Computed values

* trigonal Pd-Ag-Sn compound Pd2AgSn2 (P-3m1): DFT-PBEsol bulk modulus 113 GPa
* Ti3Ga (Pmmn), (001) surface, 10.2 Å film: DFT-HSE06 calculated band gap 0.00 eV
* Zr2TiGeO8 (I-4), Sb substituting for Ge, 1 in 4: DFT-r2SCAN net spin moment of the cell 1 μB, largest spin moment on one atom 0.170 μB
* LuAu4 (I4/m): DFT-PBEsol volume 18.0 Å³/atom
* orthorhombic Zr2IrPtSi2 (zirconium iridium platinum silicide) (Pmn2_1), neutral Zr antisite on the Ir site, 24 atoms per supercell: rMS-RPBEl density of states within about 0.4 eV of the Fermi level 0.480 states/eV per atom
* CoPt2Ni2 (R3m), (11-20) surface, 5.3 Å film: PBEsol+DMFT largest lasting moment of a d shell in the paramagnet 1.663 μB, largest instantaneous moment of a d shell 1.916 μB, mass enhancement of the quasiparticles 3.297
* monoclinic InGaAlP3 (indium gallium aluminum phosphide) (Cc), (010) surface plane, slab thickness = 5.9 Å: HISS ionization energy 6.01 eV
* Hf3Cu2Zn9 (C2/m), neutral Zn-on-Hf antisite (18-fold site), 28-atom cell, from the pure elements: DFT-HSE06 (remark: doubtful: it includes the strain energy of another functional's geometry) defect formation energy 0.96 eV